DFT results

scalar-relativistic PBE0 predicts that a free pair of neutral technetium and ruthenium atoms (lowest-energy electronic solution found, vs. two non-interacting atoms) (remark: not checked against measurements) has an interatomic potential energy U(r) at r = 0.3 Å of 11120.1 eV, an interatomic potential energy U(r) at r = 0.35 Å of 7626.5 eV, an interatomic potential energy U(r) at r = 0.4 Å of 5310.0 eV, an interatomic potential energy U(r) at r = 0.45 Å of 3738.8 eV, an interatomic potential energy U(r) at r = 0.5 Å of 2720.5 eV and an interatomic potential energy U(r) at r = 0.6 Å of 1546.3 eV.
transition-state theory on HSE06-D3(BJ)//r²SCAN+rVV10 predicts that the reaction benzaldehyde → benzaldehyde* (bound by its C and its O) on non-crystalline HfO2 with 6.7 surface OH groups per square nanometer (1.19 nm² periodic slab, gas held at 10 Pa) (remark: r2SCAN+rVV10 missed its lab check on sticking probabilities; one patch of a glass that a learned potential made) has an Arrhenius activation energy at 250 °C, relative to the adsorbed state of 0.57 eV, a log10 of the rate constant from the adsorbed state in s⁻¹ at 250 °C of 6.8, a log10 of the reverse rate constant in s⁻¹ at 250 °C of 11.8 and a log10(r_fwd / s⁻¹) per site at 250 °C, reverse reaction neglected of 4.3.
r²SCAN+rVV10//rev-vdW-DF2 gives an overlayer of NH on Al-terminated Al3Ta(110) (surface cell area 1.4 nm²) (remark: not checked against measurements) a mean formation energy per adsorbate at 0.7 per nm², against NH3(g) and H2(g) of -0.91 eV, a mean formation energy per adsorbate at 2.2 per nm², against NH3(g) and H2(g) of -0.92 eV and a mean formation energy per adsorbate at 4.3 per nm², against NH3(g) and H2(g) of -0.81 eV.
r²SCAN+rVV10 predicts that one copper atom on an unsupported 1H-WSe2 monolayer with two neighbouring columns of selenium removed (remark: this method missed its lab check) has a binding energy at the most stable site, relative to the free atom (positive = bound) of 3.45 eV, a penetration transition-state energy vs. free atom of -2.24 eV, an energy relative to bulk Cu at its deepest site of 0.68 eV, an energy relative to bulk Cu at the transition state for passing through of 1.89 eV, an energy of the lowest-energy site referenced to the adatom on the pristine sheet of -2.13 eV and an energy at the through-sheet saddle point with respect to an adatom on the defect-free sheet of -0.92 eV.
r2SCAN meta-GGA gives Ru on the Cu sublattice at the Σ5 (310)[001] symmetric tilt GB of θ-phase CuAl2 (solute concentration at the boundary of 1 atom/0.91 nm²) (remark: not checked against measurements) a Δ(2γ_int) per solute atom in the Rice-Wang model, solute at its most stable site on either fracture surface (negative = embrittling) of 0.06 eV, an areal change in separation energy caused by the solute, for the most favorable site on either fracture surface of 0.01 J m⁻² and an E(solute at its most stable site on either fracture surface) − E(solute substituted in bulk CuAl2) of 0.05 eV.
CCSD(T)//ωB97X-D3(BJ) gives the Co(CO)2 + F channel of gas-phase CoF(CO)2 dissociation (remark: not checked against measurements) a dissociation energy at 0 K of 4.49 eV.
BEEF-vdW + harmonic transition-state theory on rescaled rev-vdW-DF2 geometries and vibrations predicts that diffusion of subsurface H toward the Al/Ir-terminated IrAl(110) surface (the most weakly bound atom of an adsorbed layer of 9.8 H atoms/nm² (5 per cell), with the others left on the surface, from its most stable site 2.15 to 4.3 Å deep to that up to 2.15 Å deep, no tunneling) (remark: not checked against measurements) has a log₁₀(k/s⁻¹) at 200 °C of 10.6, a log₁₀(k/s⁻¹) at 300 °C of 11.1 and a log₁₀(k/s⁻¹) at 400 °C of 11.4.
HSE06 hybrid DFT gives Al on Ge's site in diamond-cubic Ge (space group Fd-3m) (in its lowest form at each charge) a trace of the relaxation volume tensor for q = -1, EF at the VBM of 2.7 Å^3, a relaxation volume in charge state -1 with the Fermi level at the conduction band minimum of -5.4 Å^3, a biaxial strain coefficient of the formation energy ((001) plane, tensile strain positive) in charge state -1, Fermi energy at the valence-band maximum of -16 meV/% and a rate of change of formation energy with axial tensile strain, stress applied along [110] only, charge -1, electron chemical potential at the valence band maximum of -8 meV/%.
r²SCAN-D4//ωB97X-D3(BJ) gives the gas-phase dissociative electron attachment e⁻ + ZnEt2(PMe3) → ZnEt(PMe3) + C2H5⁻ (remark: not checked against measurements) a thermochemical reaction threshold ΔE(0 K) of 2.99 eV.
optB88-vdW//rev-vdW-DF2 predicts that H2O/CoSi2(110) with mixed Co/Si termination (remark: the same calculation in rev-vdW-DF2 missed its lab check) has a ΔE_ads (negative for stable adsorption) of -0.53 eV.
PBEsol ΔSCF on r²SCAN+rVV10 geometries predicts that a C atom (bonded to O and 2 C, and to O of the surface) of intact adsorbed hexafluoroacetylacetone (enol) on bare monoclinic ZrO2(-111) (coverage 0.75 per nm²) (remark: not checked against measurements; at best metastable, as a reacted form is lower) has a C 1s core-level shift (CLS) with respect to the C atom of the free Hhfac molecule that is bonded to O and 2 C and lies 1.31, 1.36 and 1.52 Å from its heavy neighbours of -0.57 eV.
ωB97M-V//ωB97X-D3(BJ) gives gaseous AsH2(SiH3) (name: (silyl)arsine) a ΔE for cation relaxation from the neutral equilibrium structure of -0.82 eV.
r²SCAN-D4//ωB97X-D3(BJ) predicts that gaseous V(NEtMe)2⁺ (triplet, cation of: bis(ethylmethylamido)vanadium) (remark: the singlet is spin-contaminated, so the true gap is probably about twice this) has an E(singlet) − E(triplet) of 0.43 eV.
ωB97M-V//r²SCAN+rVV10 with a CCSD(T) cluster correction predicts that the reaction Cl* + H* → HCl(g) (recombinative desorption; both atoms leave one Ge atom) with both atoms from the first of two neighbouring top atoms that aren't dimerised (GeH-Cl and GeH-H) on otherwise H-covered Si(001)-2×1, with its top two layers of Ge (2.36 nm² surface cell) (remark: r2SCAN+rVV10 missed its lab check on barriers) has an activation energy Ea of 2.11 eV and a reverse reaction barrier relative to the adsorbed product state of 0.75 eV.
DFT (PBEsol) predicts that the band of the bend of SiH bonded to two Cl and O (mixed with the skeletal bend at SiH bonded to two Cl and O; the higher in wavenumber of 2 such; one mode per cell) at the reacting site after the step O-H* + SiHCl3 → O-SiHCl2* + HCl on amorphous SiO2 with 4.1 OH per nm² (1.5 nm² cell) (remark: such values missed their lab check in r2SCAN+rVV10; one small patch, and a learned potential made the glass; the product may have lower forms) has a harmonic vibrational wavenumber ν̃ of 805 1/cm.
PBEsol on r²SCAN geometries predicts that aluminum vacancy diffusion in NiAl (space group Pm-3m) (matrix self-diffusion) (remark: not checked against measurements; an upper bound; activation energies built on it missed their lab check) has a barrier to long-range 3D migration of 1.95 eV.
r2SCAN meta-GGA predicts that polar o-ZrO2 co-doped on the cation sublattice with In (6.25%) and Nb (6.25%) (fully relaxed at zero stress, one Zr28In2Nb2O64 special quasirandom structure, uniform switching path that exchanges the polar and spacer layers) (remark: not checked against measurements) has an energy of the polarization-reversed state with respect to the starting state, for a fixed dopant arrangement of 1.6 meV per formula unit and a Ps along c (ΔP/2) of 51.3 μC cm⁻².
HSE06 on r²SCAN geometries gives a hydroxyl's O at interstitial H (charge -1; with two electrons trapped on metals) in a-GaZnO (Ga:Zn = 2:1) (remark: such values missed their lab check; a learned potential made the glass; most sites include a lasting rearrangement of the glass; most sites are probably less stable than at charge +1) a mean magnitude of the ¹⁷O quadrupolar coupling constant C_Q over 6 sites of 5.12 MHz, a 6-site minimum of the magnitude of C_Q = eQV_zz/h for O-17 of 2.81 MHz, a largest absolute ¹⁷O quadrupole coupling constant C_Q among 6 sites of 7.11 MHz and a ¹⁷O NQCC (C_Q) magnitude scatter (1σ, N = 6 sites) of 1.63 MHz.
HSE06 ΔSCF on r²SCAN geometries gives a carbon–vacancy defect pair (C_N–V_N) in AlN (charge +2, atom: N with 5 Al at 1.93 to 2.20 Å, 4.8 Å from the defect) (remark: such values missed their lab check) a N 1s XPS chemical shift relative to the defect-free host of 1.41 eV.
r²SCAN+rVV10 predicts that a single Cu adatom at a B step (with a triangular microfacet), with Zn in every second site of its edge, of Cu(111) (remark: the added element's arrangement is assumed) has a shortest distance to an Cu atom at the bottom of the step of 2.36 Å, a qB at the foot of the step of -0.01 e and an absolute Hirshfeld spin moment at the foot of the step of 0.00 Bohr magnetons.
DD-RSH-CAM predicts that oxygen-site nitrogen in MgAl2O4 spinel (remark: the carriers may be the host's own; a charge may not be stable; a further charge may be stable; this method missed its lab check) has a highest stable charge state of 5 e.
TASK gives an N vacancy near the interface of pseudomorphic Al0.25Ga0.75N on GaN(0001) (1.6 Å into the GaN from interface 1, the Ga face, (0001), of GaN against Al0.25Ga0.75N, at a site bonded to 4 Ga) (remark: one site in one model; one charge is only metastable; the same calculation in HSE06 missed its lab check) an ε(+3/+1) − E_VBM, GaN of -0.05 eV and an ε(+2/+1) − E_VBM, GaN of -0.13 eV.
harmonic transition-state theory on rev-vdW-DF2 predicts that Al(CH3)I2* → Al(CH3)I* + I* on the Al-terminated Al3Ti(110) surface (remark: this method missed its lab check on barriers) has a log₁₀ of the forward rate constant kf (s⁻¹) at 200 °C of 12.0, a log₁₀ of the forward rate constant kf (s⁻¹) at 300 °C of 12.0, a log₁₀ of the forward rate constant kf (s⁻¹) at 400 °C of 12.1, a log10 of the reverse rate constant in s⁻¹ at 300 °C, per site at unit coverages of 12.1 and a log10 of the reaction probability per incident gas molecule at 300 °C of 0.0.
r²SCAN with HSE06 band edges gives oxygen-site phosphorus in alpha-Al2O3 (space group R-3c) (remark: an unsure finite-size correction; the carriers may be the host's own; a charge may not be stable; the host's gap may be too narrow; this method missed its lab check) a trap level Et − Ev (7+/5+) of 0.63 eV and a trap depth Ec − Et (7+/5+) of 7.48 eV.
harmonic free energies on optB88-vdW//rev-vdW-DF2 gives an adlayer of atomic Zn on Co(0001) (0.85 nm² cell) (remark: not checked against measurements; rough, and ignores reactions; a lower bound, as no denser layer was counted) an equilibrium coverage (200 °C, under 10 Pa of Zn) of 18.8 per nm² and an equilibrium coverage (300 °C, under 10 Pa of Zn) of 18.8 per nm².
DFT (PBEsol) predicts that the band of the Mo-N stretch of N bonded to Mo and Si (mixed with the twist of NH2 bonded to two Si; one mode per cell) at the reacting site after the step N-H* + MoCl5 → N-MoCl4* + HCl on β-Si3N4(0001) with 6.0 NH2 and 6.0 NH per nm² (1.5 nm² cell) (remark: the product may have lower forms) has a bond length averaged over the stretching bonds of 1.731 Å.
harmonic transition-state theory on r²SCAN+rVV10//rev-vdW-DF2 predicts that the reaction O2* → 2 O* on Ru(0001) precovered with 1.9 acac per nm² (1.59 nm² cell, acac: acetylacetonate) (remark: the same calculation in rev-vdW-DF2 missed its lab check on clean surfaces' barriers; any barrier to entering the layer is left out; no saddle, as the path falls straight to the products) has a log10 of the reactive sticking coefficient at 300 °C, neglecting site blocking by the layer of 0.0.
LAK on r²SCAN geometries gives an In atom (neighbours O at 2.10, 2.12, 2.16, 2.23, 2.24 and 2.41 Å; nearest metal Zn at 2.95 Å; 4.71 Å from the defect) at an O vacancy (charge +1; the missing O was bonded to 1 Ga and 3 Zn; nearest metals Ga at 1.8 Å, Zn at 2.1 Å, Zn at 2.9 Å, Zn at 3.1 Å and Ga at 3.3 Å) in non-crystalline InGaZnO4 formed by cooling at 3 kelvin per picosecond (remark: a learned potential made the glass; it may ionize in a larger cell; this form is never the stable one in HSE06) a Ns↑ − Ns↓ in the atom's PAW sphere of 0.002 electrons, a l = 1 projected spin population in the atom's PAW augmentation sphere of 0.001 electrons and a spin-up minus spin-down d occupation in the atom's PAW sphere of 0.000 electrons.
PBE0-D3(BJ)/SMD//B3LYP-D4 predicts that the aqueous Ga(OH)2(H2O)-AsH2 + OH⁻ reaction (Ga–As cleavage, GaAs cluster model) (1 further explicit water, etchant at 1 mol/L, hydrolysis) (remark: this method missed its lab check; includes the metal's uptake of water; the metal may hold too few waters; with so few waters the separated reactants lie too high, so the etchant seems too reactive) has a ΔG of the reactant complex vs. separated reactants (25 °C) of -69.9 kJ mol⁻¹, a Gibbs energy at 25 °C of transition state 1 (Ga–O formation with Ga–As scission) with respect to the infinitely separated reactants of 23.8 kJ mol⁻¹, a Gibbs energy of the intermediate relative to the separated reactants (with the bond broken and no new group other than water on the metal, 25 °C) of 4.2 kJ/mol and a Gibbs free energy of the product complex relative to the separated reactants at 25 °C of -59.2 kJ mol⁻¹.
r²SCAN with semicore states gives an O atom (bonded to 4 In at 2.10 to 2.25 Å) in amorphous In-Zn oxide (In:Zn = 2:1) (defect-free, quenched sample 1) (remark: such values missed their lab check; a learned potential made the glass) a ¹⁷O quadrupolar coupling constant C_Q of 2.38 MHz.
ωB97M-V//ωB97X-D3(BJ) gives gaseous BaCl2 (name: barium dichloride) a Cl 3p contribution to the orbital from which the electron is removed in vertical ionisation of 95 % and an RMS radius of the orbital vacated by vertical ionization of 2.7 Å.
LC-ωPBE-D3(BJ)/SMD//B3LYP-D4 gives the cleavage of the Si–C bond in Si(OH)3-CH2SiH3 (model cluster for SiC or SiCO) by aqueous F⁻ (no further explicit waters, etchant at 1 mol/L, associative path) (remark: this method missed its lab check; with so few waters the separated reactants lie too high, so the etchant seems too reactive) a ΔG of the reactant complex vs. separated reactants (25 °C) of -31.8 kJ mol⁻¹, a ΔG_TS1 relative to the sum of the isolated reactants (Si–F bond making, T = 25 °C) of -2.8 kJ mol⁻¹, a free energy ΔG of the reaction intermediate referenced to infinitely separated reactants (adduct, 25 °C) of -22.6 kJ mol⁻¹, a free energy of the second transition state (Si–C bond breaking and hydrogen transfer) relative to the isolated reactants at 25 °C of 71.9 kJ mol⁻¹ and a Gibbs free energy of the product complex relative to the separated reactants at 25 °C of -94.4 kJ mol⁻¹.